Simulation summary

Within MS1, Co₂SbAsS₂ (P2₁) (under uniaxial strain of +1% in the [001] direction) is found to have a calculated band gap of 0.94 eV.

RbHS (P2₁/m) ((010) biaxial strain, ε = -1.5%) was studied in r2SCAN+D3(BJ)-ATM (remark: without LO-TO splitting), where its highest-frequency Γ mode without LO–TO splitting equals 2662 1/cm.

β-SrGeP₂O₈ was studied in DFT (PBEsol) (remark: without LO-TO splitting), where its highest-frequency Γ mode without LO–TO splitting equals 1167 1/cm.

Within DFT (r2SCAN), TiPtPdZn (I4̄m2) is found to have a density ρ of 11.80 g/cm³, a ⟨dNN⟩ of 2.714 Å, a unit-cell parameter a of 3.972 Å, a cell parameter along the c axis of 7.402 Å and a mean Ti-site bond distance (CN = 12) of 2.746 Å.